| Crystal | System | Functional | Remark | log₁₀ gas permeability in mol·m/(m²·s·Pa), that cell, dilute limit, 200 °C | log₁₀ gas permeability in mol·m/(m²·s·Pa), that cell, dilute limit, 400 °C |
|---|---|---|---|---|---|
| amorphous SiOCN with 11 at.% H (Si40O40N18C10H14 model) | one HF molecule, in the ring of 7 Si, 2 N and 5 O forming one cell's limiting constriction, whose centre lies 1.57 Å from the nearest atom of the undistorted network, shortest contact 1.43 Å for H···O | transition-state theory on r2SCAN+rVV10 | not checked against measurements; the glass is a bond-switching model; for the intact gas, which may also react with the glass; uncertain by an order of magnitude or more; a real film may be far more permeable | -24.6 | -21.9 |